Computed values

Calculations on TaN (WC prototype), (11-22) twin boundary, H interstitial (lowest-energy site, one solute atom per 0.84 nm²) with DFT-r2SCAN yield a shortest H–Ta interatomic distance involving the solute of 1.87 Å, a Bader charge of the hydrogen solute of -0.53 e and a H solute Voronoi volume of 14.2 Å^3.